Calculated properties

Crystal & Space group & Case & Theory & Remark & Result \\
\hline
InGaSe3 & P21/m & - & GAM & - & direction-averaged hole mass m$_{h}$ (harmonic mean) 0.631 m_0 \\
Sc$_{3}$AuGa$_{2}$ (110) surface & P4/mmm & 4.8 Å slab & rev-vdW-DF2 & doubtful: it includes the strain energy of another functional's geometry & specific surface energy 1.35 J/m^2 \\
CaCdI4 & C2/m & neutral O interstitial, 36-atom cell, from the pure elements & rev-vdW-DF2 & doubtful: it includes the strain energy of another functional's geometry & formation enthalpy -0.79 eV \\
Ga12Al4AsN13P2 & Pm & close pair & PBEsol & - & density of states within about 0.4 eV of the Fermi energy 0.057 states/eV per atom; pair association energy (negative favors association) -0.386 eV \\